{"formula": "InGaZnO₄ (amorphous, quench rate = 270 K/ps)", "case": "Ga atom (with a share of the trapped electrons; neighbours O at 1.83, 1.84 and 1.91 Å; nearest metal Ga at 2.45 Å; 1.44 Å from the defect) at an O vacancy (charge 0; the missing O was bonded to 1 In and 2 Ga; nearest metals Ga at 1.4 Å, Ga at 1.5 Å, In at 2.3 Å, In at 3.3 Å and In at 3.7 Å)", "xc": "r²SCAN", "remark": "a learned potential made the glass; includes a lasting rearrangement of the glass", "change in s-orbital occupation in the atomic sphere relative to the same atom in the defect-free structure": 0.06}